Q: What does optB88-vdW//rev-vdW-DF2 give for the surface reaction CCCHCHCC_ads → CCHCHCC_ads + C_ads over Ir(100) (remark: not checked against measurements)?
A: The reaction energy relative to isolated adsorbed species, without coadsorbate interactions is 0.00 eV.